DFT results

tetragonal Au5Cu(110) surface (P4/mmm) (thickness t = 4.0 Å) was studied in HSE06 (remark: doubtful), where its work function Φ equals 5.16 eV.